rev-vdW-DF2//r2SCAN+rVV10 predicts that acetic acid adsorbed on bare Si(111), with adatoms and rest atoms (2×2) (coverage 0.65 per nm², reacted: 1 of its O on 1 Si, 1 of its C on 1 Si, inserted into a surface bond, and in the surface 1 Si-Si bond opened) (remark: the same calculation in r2SCAN+rVV10 missed its lab check; other products may be lower) has a reactive adsorption energy E_ads vs. gas-phase adsorbate (more negative = stronger binding) of -1.32 eV.

RPBE-D3//r2SCAN+rVV10 predicts that NH2 on GaAs(110) with every top Ga capped by one OH and every top As capped by one H (coverage 0.74 per nm², reacted: NH3 (with H from the surface, unbound)) (remark: not checked against measurements; the surface is metastable, as it has a lower form; other products may be lower) has a reactive adsorption energy E_ads vs. gas-phase adsorbate (more negative = stronger binding) of -2.23 eV.